First-principles data

Y3Pd2Ga intermetallic [P4/mmm] by GAM → density of states within about 0.4 eV of the Fermi level 0.710 states/eV per atom
Ti2MnFeRh2Al2 [P-4m2], neutral Mn_{Ti} defect, 32-atom supercell by hybrid DFT (HSE06) → density of states within about 0.4 eV of the Fermi level 0.096 states/eV per atom, spin polarisation near the Fermi level 82.59 %, net spin moment of the cell 11 μB, largest spin moment on one atom 4.017 μB
copper germanide (Cu7Ge) [Fm-3m], neutral Ge_{Cu} defect (next to 12 Cu), 32-atom supercell by DFT-PBEsol → density of states within about 0.4 eV of the Fermi level 0.312 states/eV per atom
molybdenum iridium silicide (MoIrSi) [Pnma], As_{Si} defect, 1 of 8 replaced by DFT (LDA) → density of states within about 0.4 eV of the Fermi level 0.697 states/eV per atom
hafnium niobium carbide (Hf2NbC3) [P-3m1], Ti_{Hf} defect, 1 of 8 replaced by DFT (r2SCAN) → density of states within about 0.4 eV of the Fermi level 0.237 states/eV per atom
Mg5In2Ga intermetallic [C2/m], neutral V_{Ga} defect, 32-atom supercell by DFT (r2SCAN) → density of states within about 0.4 eV of the Fermi level 0.372 states/eV per atom
W3CoB3 [Cmcm], Nb substituting for W (15-fold site), 1 in 18 by DFT (LDA) → density of states within about 0.4 eV of the Fermi level 0.443 states/eV per atom
FeCoPt2 intermetallic [I4/mmm], neutral B_{i} defect, 32-atom supercell by DFT-PBEsol → density of states within about 0.4 eV of the Fermi level 0.878 states/eV per atom, spin polarisation near the Fermi level -43.73 %, net spin moment of the cell 42.07 μB, largest spin moment on one atom 2.992 μB
La12Y3In intermetallic [P4/mmm], neutral V_{La} defect (site 4 of 5), 32-atom supercell by r2SCAN+D3(BJ) → density of states within about 0.4 eV of the Fermi level 1.347 states/eV per atom
NiCuSn2 intermetallic [Pmma], neutral V_{Ni} defect, 32-atom supercell by r2SCAN+rVV10 → density of states within about 0.4 eV of the Fermi level 0.449 states/eV per atom
Ti3Sn [Pm-3m] by vdW-DF3-opt1 → density of states within about 0.4 eV of the Fermi level 1.476 states/eV per atom
ZrNi2Si2 [I4/mmm], Ga substituting for Si, 10% Ga by DFT (LDA) → density of states within about 0.4 eV of the Fermi level 0.634 states/eV per atom
HfZr6Ti5Fe2Se4 [Cm] by hybrid DFT (HSE06) → density of states within about 0.4 eV of the Fermi level 0.480 states/eV per atom
Ag2Cu2TeO6 [C2/m] by DFT-PBEsol (remark: not the ground state) → density of states within about 0.4 eV of the Fermi level 0.248 states/eV per atom, spin polarisation near the Fermi level -20.78 %, shear modulus (Hill average) 22.95 GPa, Young's modulus (Hill average) 60.25 GPa, largest spin moment on one atom 0.570 μB, Poisson's ratio (Hill average) 0.312
HfNi2Si2 [I4/mmm], Mo substituting for Ni, 1 in 10 by hybrid DFT (HSE06) → density of states within about 0.4 eV of the Fermi level 0.366 states/eV per atom
Co8CN3 [C2/m] by OFR2 → density of states within about 0.4 eV of the Fermi level 0.914 states/eV per atom